First-principles data

We ran r²SCAN+rVV10 on the band of the bend of SiH bonded to three Si (4 modes per cell) at the reacting site before the step Cl* + H* → HCl(g) (at two bonded surface atoms (Ge-Cl and Ge-H)) on otherwise hydrogen-terminated Si(110) surface (1.3 nm² cell) and found that its ν̃_harm of the band's lowest-wavenumber component is 611 cm-1 and its upper end of the band's harmonic frequency range is 639 cm-1.